First-principles data

* RhAl (rhodium aluminide) (Pm-3m), In impurity, element-rich limits at μ<sub>i</sub> = μ<sub>i</sub>(pure element) or where a vacancy formation energy reaches zero, other compounds neglected: RPBE on r²SCAN geometries (remark: the same calculation in r2SCAN missed its lab check) equilibrium activation energy of diffusion by Al vacancies, from its most stable site (Rh-rich) 1.77 eV, equilibrium activation energy of diffusion by Al vacancies, from its most stable site (Al-rich) 3.35 eV
* AuAl<sub>2</sub> (gold dialuminide) (Fm-3m), Ta impurity, element-rich limits at μ<sub>i</sub> = μ<sub>i</sub>(pure element) or where a vacancy formation energy reaches zero, other compounds neglected: r²SCAN (remark: this method missed its lab check) equilibrium activation energy of diffusion by Al vacancies, from its most stable site (Au-rich) 2.43 eV, equilibrium activation energy of diffusion by Al vacancies, from its most stable site (Al-rich) 3.16 eV